Calculated properties

CaGe2O5 in Pbam by HSE06+BSE => refractive index at 589 nm with excitons 1.976
GeTiO₄ in Pmmm, orthorhombic by G0W0+BSE => refractive index at 589 nm with excitons 2.251
GaSF in P3m1, trigonal by HSE06+BSE => refractive index at 589 nm with excitons 2.217
Al₂Ge₂O₇ in C2/c, monoclinic by HSE06+BSE => refractive index at 589 nm with excitons 1.783
chalcopyrite MgSiN₂ by G0W0+BSE => refractive index at 589 nm with excitons 2.151
In₂Hf₂O₇ in C2/m, monoclinic by HSE06+BSE => refractive index at 589 nm with excitons 2.034
BiSbTe₂O₇ in C2, monoclinic by G0W0+BSE => refractive index at 589 nm with excitons 2.211
alpha-PbO2-type GeO₂ by HSE06+BSE => refractive index at 589 nm with excitons 2.059; vs experimental value: GeO2 (quartz, P3121): refractive index 1.735
GaBN₂ in P4̄m2, tetragonal by HSE06+BSE => refractive index at 589 nm with excitons 2.308
Mg₂GeO₄ in Pnma, orthorhombic by HSE06+BSE => refractive index at 589 nm with excitons 1.815; vs experimental value: refractive index 1.698 (olivine, at 589 nm, least principal value)
Sc₂Ge₂O₇ in P2₁/c, monoclinic by HSE06+BSE => refractive index at 589 nm with excitons 1.962; vs experimental value: Sc2Ge2O7 (C2/m): refractive index 1.847
rhombohedral LaGaO₃ by HSE06+BSE => refractive index at 589 nm with excitons 2.180